Calculated properties

## polar orthorhombic (Pca21) HfO2 with Ba on 3.12% of the cation sites and compensating vacancies on 1.56% of the O sites, clamped to the polar phase's (111) plane at +2% biaxial strain, in its own lowest orientation, one quasi-random Hf31BaO63 cell
HSE06 on r²SCAN+rVV10 geometries results
remark: not checked against measurements
calculated energy gap (counting any defect levels): 5.6 eV

## Mo(110) at zero adsorbate coverage, etch step XeF2(g) → F (on 2 Mo) + XeF (on 2 Mo) (XeF2 breaking its Xe-F bond), cell area 1.12 nm²
r²SCAN+rVV10 results
remark: not checked against measurements
energy of reaction, separated reactants to product: -3.83 eV

## Na and Y co-doped wurtzite ZnO (8.33% and 8.33% of cation sites, respectively), 0 GPa, Zn₄₀Na₄Y₄O₄₈ quasirandom supercell, single configuration
GGA-PBEsol results
remark: not checked against measurements
piezoelectric coupling coefficient kt^2: 11.8 %

## amorphous In-Ga-Zn oxide (In:Ga:Zn = 5:1:3), Zn atom (bonded to 4 O; 3.72 Å from the defect) at interstitial H (charge -1; as H on metal; nearest metals In at 1.8 Å, Zn at 1.9 Å, In at 2.3 Å, Ga at 2.5 Å and Zn at 3.4 Å)
LAK on r²SCAN geometries results
remark: such values missed their lab check; a learned potential made the glass; usually not the lowest form at this charge
electric quadrupole interaction constant C_Q(⁶⁷Zn): 9.9 MHz

## gas-phase reaction WOF4 → WOF3 + F
a collision-limit estimate on ωB97M-V//PBE0-D3(BJ) results
remark: not checked against measurements
maximum possible log10 k∞ at 200 °C, k∞ in s⁻¹: -39.7
maximum possible log10 k∞ at 300 °C, k∞ in s⁻¹: -29.6
maximum possible log10 k∞ at 400 °C, k∞ in s⁻¹: -22.5

## reaction Al(CH3CH(CH2)CH3)(Cp)* → Al(Cp)* + CH3CH(CH2)CH3* on Al-terminated RuAl(100)
optB88-vdW//rev-vdW-DF2 results
remark: this method puts whole depositions too far uphill
reaction energy for separately adsorbed reactants and products: 0.40 eV

## (100) slab of the tetragonal P42/nmc polymorph of Hf₀.₅Zr₀.₅O₂ between short-circuited Mo(110) capacitor plates, 8 cation planes thick, ordered alloy, clamped to the polar phase's lattice, pseudocubic indices, fourfold axis in the plane along the polar phase's long axis, bcc Mo strained to fit the film, abrupt single-domain model
PBEsol on r²SCAN+rVV10 geometries results
remark: the same calculation in HSE06 missed its lab check
electron injection barrier (average of top and bottom contacts): 0.94 eV
ΦBp (mean of top and bottom interfaces): 3.27 eV

## amorphous In-Zn mixed oxide with a molar In-to-Zn ratio of 1:1, O atom (bonded to 2 In and 2 Zn; 2.99 Å from the defect) at interstitial H (charge -1; as a hydroxyl; nearest metals Zn at 2.0 Å, In at 2.4 Å, In at 2.7 Å, In at 2.7 Å and In at 3.0 Å)
HSE06 on r²SCAN geometries results
remark: such values missed their lab check; a learned potential made the glass; metals trap two of the electrons, and in HSE06 such forms are almost never as stable as charge +1
oxygen-17 quadrupolar coupling C_Q: -2.21 MHz